First-principles data

Formula & Symmetry & System & Method & Remark & Result \\
\hline
trigonal ordered Cd0.5Hg0.5S0.5Se0.5 & P3m1, trigonal & -1.6% uniaxial strain along [0001] & DFT (PBEsol) & - & lowest optical phonon at the zone centre (negative if imaginary) 25.92 cm⁻¹ \\
orthorhombic HfTi2VO8 & Pmmm, orthorhombic & - & CHGNet 0.3.0 (machine-learned potential) & - & lowest optical phonon at the zone centre (negative if imaginary) -216.0 cm⁻¹ \\
tetragonal ordered Cs0.5Rb0.5F & P4/mmm, tetragonal & - & DFT (PBEsol) & - & lowest optical phonon at the zone centre (negative if imaginary) 43.19 cm⁻¹ \\
tetragonal Sb2Ga3P5 & I-4m2, tetragonal & - & PET-OMat-S (machine-learned potential) & - & lowest optical phonon at the zone centre (negative if imaginary) -46.19 cm⁻¹ \\
In3AlO6 & R3 & -1.2% biaxial strain in the (0001) plane & MACE-MPA-0 (machine-learned potential) & - & lowest optical phonon at the zone centre (negative if imaginary) 129.5 cm⁻¹ \\
CrMoN2 & P-3m1 & - & DFT (PBE) & doubtful & lowest optical phonon at the zone centre (negative if imaginary) 171.8 cm⁻¹ \\
cubic double perovskite Ba2YNbO6 & - & - & DFT (PBEsol) & - & lowest optical phonon at the zone centre (negative if imaginary) -103.2 cm⁻¹; mean electronic relative permittivity 4.877; long-wavelength refractive index (mean over directions) 2.208; birefringence (extraordinary less ordinary index) 0.000 \\
tetragonal W3CrO12 & P4/mmm, tetragonal & - & SevenNet-l3i5 (machine-learned potential) & - & lowest optical phonon at the zone centre (negative if imaginary) -457.3 cm⁻¹ \\
AgVS3 & R3c & - & DFT (PBEsol) & - & lowest optical phonon at the zone centre (negative if imaginary) 72.88 cm⁻¹ \\
tetragonal Pb2HfNbO6 & P4/mmm, tetragonal & - & DFT (PBEsol) & - & lowest optical phonon at the zone centre (negative if imaginary) -72.16 cm⁻¹ \\
AuSb2 & Pa-3 & - & DFT-LDA & - & lowest optical phonon at the zone centre (negative if imaginary) 41.89 cm⁻¹ \\
CaF2-type CoSi2 & - & +1.5% biaxial strain in the (001) plane, other dimensions held & DFT (PBEsol) & - & lowest optical phonon at the zone centre (negative if imaginary) 316.9 cm⁻¹ \\
trigonal Ag2PbAsI & P3m1, trigonal & +0.75% biaxial strain in the (0001) plane & DFT (PBEsol) & - & lowest optical phonon at the zone centre (negative if imaginary) 26.03 cm⁻¹ \\
cubic WO3 & Pm-3m, cubic & +1% biaxial strain in the (001) plane & DFT (PBEsol) & doubtful & lowest optical phonon at the zone centre (negative if imaginary) -334.5 cm⁻¹ \\
trigonal ordered CuS0.5Se0.5 & P3m1, trigonal & - & PET-MAD-S 1.6 (machine-learned potential) & - & lowest optical phonon at the zone centre (negative if imaginary) 48.44 cm⁻¹ \\
cubic Cs4SnS4 & P-43m, cubic & - & DFT (PBE) & - & lowest optical phonon at the zone centre (negative if imaginary) 24.89 cm⁻¹ \\
trigonal ordered Mg0.5Cd0.5S0.5Se0.5 & P3m1, trigonal & -2.4% biaxial strain in the (10-10) plane & DFT (PBE) & - & lowest optical phonon at the zone centre (negative if imaginary) 53.72 cm⁻¹; mean electronic relative permittivity 5.460; long-wavelength refractive index (mean over directions) 2.337 \\
orthorhombic ordered RbCaCl2.5Br0.5 & Cmmm, orthorhombic & on the lattice of Cs2Ca2Cl5Br & PET-MAD-S 1.6+D3(BJ) (machine-learned potential) & - & lowest optical phonon at the zone centre (negative if imaginary) -73.97 cm⁻¹ \\
rhombohedral Co6HgSn & R-3m, rhombohedral & - & SevenNet-l3i5 (machine-learned potential) & - & lowest optical phonon at the zone centre (negative if imaginary) 43.25 cm⁻¹ \\
beta1-Ni3Si & - & +2% biaxial strain in the (001) plane & r2SCAN meta-GGA & - & lowest optical phonon at the zone centre (negative if imaginary) 193.1 cm⁻¹ \\
alpha-MoSi2 & - & -1.2% uniaxial strain along [001] & DFT (PBE) & - & lowest optical phonon at the zone centre (negative if imaginary) 267.7 cm⁻¹ \\
cubic Mg2Pb & Fm-3m, cubic & - & MACE-MPA-0 (machine-learned potential) & - & lowest optical phonon at the zone centre (negative if imaginary) 158.9 cm⁻¹ \\
rutile GeO2 & - & +2.4% biaxial strain in the (001) plane, other dimensions held & DFT (PBE) & - & lowest optical phonon at the zone centre (negative if imaginary) 165.4 cm⁻¹ \\
trigonal ordered InTe0.25Se0.5S0.25 & P3m1, trigonal & - & PBE+D3(BJ) & - & lowest optical phonon at the zone centre (negative if imaginary) 18.62 cm⁻¹ \\
monoclinic CuFeTa2O7 & C2, monoclinic & - & MACE-MPA-0 (machine-learned potential) & - & lowest optical phonon at the zone centre (negative if imaginary) -43.93 cm⁻¹ \\
trigonal Be2SbI & P3m1, trigonal & - & PET-OMat-S+D3(BJ) (machine-learned potential) & - & lowest optical phonon at the zone centre (negative if imaginary) 46.60 cm⁻¹ \\
trigonal ordered Mg0.5Zn0.5O & P3m1, trigonal & - & DFT (PBE) & - & lowest optical phonon at the zone centre (negative if imaginary) 129.7 cm⁻¹; mean electronic relative permittivity 3.767; long-wavelength refractive index (mean over directions) 1.941 \\
zincblende InP & F-43m, cubic & +0.8% uniaxial strain along [001] & PBE+D3(BJ) & - & lowest optical phonon at the zone centre (negative if imaginary) 294.5 cm⁻¹ \\
rhombohedral CuCrS2 & R3m, rhombohedral & +3% biaxial strain in the (0001) plane, other dimensions held & PET-OMat-S (machine-learned potential) & - & lowest optical phonon at the zone centre (negative if imaginary) 62.09 cm⁻¹ \\
Sr2PdO3 & Immm & +1.5% biaxial strain in the (100) plane & MACE-MPA-0 (machine-learned potential) & - & lowest optical phonon at the zone centre (negative if imaginary) -51.32 cm⁻¹ \\
Cu3Au-type PdAu3 & - & +3% uniaxial strain along [001], other dimensions held & DFT (PBEsol) & - & lowest optical phonon at the zone centre (negative if imaginary) 85.19 cm⁻¹ \\
HfSe2O6 & P21/c & - & DFT (PBE) & - & lowest optical phonon at the zone centre (negative if imaginary) 25.39 cm⁻¹ \\